Computed values

Within HSE06, the point defect Mo_Si in 3C-SiC (F-43m, #216) (3C polytype, charge +1, spin 1/2, about D2d symmetry, nucleus: Si with 4 C at 1.88 to 1.89 Å, 6.18 Å from the atom with the most spin, mean of 8 alike) (remark: the isotropic part lacks core polarization) is found to have a principal ²⁹Si hyperfine value (smallest in size) of -1.46 MHz, a principal ²⁹Si hyperfine value (middle in size) of -1.47 MHz and a principal ²⁹Si hyperfine value (largest in size) of -1.86 MHz.